La2Ti2O7 [P21], Mo on Ti's site
functional: the study of a defect (r2SCAN, against HSE06's band edges)
ΔEf of the defect at midgap under optimal growth conditions for its formation: -1.42 eV

Cd2Ge2AsP3 [C2, monoclinic], Cu substituting for Cd
functional: the study of a defect (r2SCAN, against HSE06's band edges)
ΔEf of the defect at midgap under optimal growth conditions for its formation: 0.35 eV
E_form (lowest-energy defect site, midgap EF, growth conditions favouring the defect): 0.35 eV

Bi7Ta3O18 [P1, triclinic], interstitial Se
functional: the study of a defect (r2SCAN, against HSE06's band edges)
ΔEf of the defect at midgap under optimal growth conditions for its formation: 2.70 eV
energy to form the interstitial from its elemental reservoir at a mid-gap Fermi level: 2.48 eV

β-magnesium orthosilicate, Bi substituting for Si
functional: the study of a defect (r2SCAN, against HSE06's band edges)
ΔEf of the defect at midgap under optimal growth conditions for its formation: 2.33 eV

YSb3Se6 [P2_1/m, monoclinic], Se self-interstitial
functional: the study of a defect (r2SCAN+rVV10, against HSE06's band edges)
ΔEf of the defect at midgap under optimal growth conditions for its formation: 1.11 eV
energy to form the interstitial from its elemental reservoir at a mid-gap Fermi level: 0.87 eV

scheelite hafnium germanate, Fe substituting for Ge
functional: the study of a defect (r2SCAN, against HSE06's band edges)
ΔEf of the defect at midgap under optimal growth conditions for its formation: 0.08 eV

chalcopyrite zinc silicon arsenide, interstitial Cu
functional: the study of a defect (r2SCAN, against HSE06's band edges)
ΔEf of the defect at midgap under optimal growth conditions for its formation: 1.74 eV
copper interstitial defect formation energy relative to the pure element, with the Fermi level at midgap: 1.74 eV

pyrochlore cadmium pyrotantalate, interstitial Fe
functional: the study of a defect (r2SCAN, against HSE06's band edges)
ΔEf of the defect at midgap under optimal growth conditions for its formation: -1.32 eV
energy to form the interstitial from its elemental reservoir at a mid-gap Fermi level: -1.44 eV

Bi2(SeO3)2(SeO4) [C2/c, monoclinic], As substituting for O
functional: the study of a defect (r2SCAN, against HSE06's band edges)
ΔEf of the defect at midgap under optimal growth conditions for its formation: 5.17 eV

β-tin monosulfide [Cmcm, orthorhombic], interstitial F
functional: the study of a defect (r2SCAN+rVV10, against HSE06's band edges)
ΔEf of the defect at midgap under optimal growth conditions for its formation: 1.14 eV
energy to form the interstitial from its elemental reservoir at a mid-gap Fermi level: -2.33 eV

Dy2O3 [P-3m1], interstitial Br
functional: the study of a defect (r2SCAN, against HSE06's band edges, with one trapped carrier's self-interaction removed)
ΔEf of the defect at midgap under optimal growth conditions for its formation: 4.20 eV
energy to form the interstitial from its elemental reservoir at a mid-gap Fermi level: 3.12 eV

defect spinel Zn2Ti3O8, vanadium substituting for Ti
functional: the study of a defect (r2SCAN, against HSE06's band edges)
ΔEf of the defect at midgap under optimal growth conditions for its formation: -0.32 eV
E_form (lowest-energy defect site, midgap EF, growth conditions favouring the defect): -0.32 eV

CuIn2AsS2 [I-4m2, tetragonal], interstitial Al
functional: the study of a defect (r2SCAN, against HSE06's band edges)
ΔEf of the defect at midgap under optimal growth conditions for its formation: 2.42 eV

Li8TaNb7O24 [R3, rhombohedral], Y substituting for Ta
functional: the study of a defect (r2SCAN, against HSE06's band edges)
ΔEf of the defect at midgap under optimal growth conditions for its formation: 1.98 eV

HgGa4P4Se [R3m, rhombohedral], Si substituting for P
functional: the study of a defect (r2SCAN, against HSE06's band edges)
ΔEf of the defect at midgap under optimal growth conditions for its formation: 1.46 eV

Bi10Mo3O24 [C2, monoclinic], interstitial Co
functional: the study of a defect (r2SCAN, against HSE06's band edges)
ΔEf of the defect at midgap under optimal growth conditions for its formation: 1.08 eV
energy to form the interstitial from its elemental reservoir at a mid-gap Fermi level: 0.81 eV